Simulation summary

W$_3$Mo [R$\bar{3}$m], +2% biaxial strain in (0001), no Poisson relaxation
functional: EAM (force field)
total energy per atom referenced to zero strain: 26.00 meV/atom
average of the two in-plane principal stresses (tension taken as positive): 12.56 GPa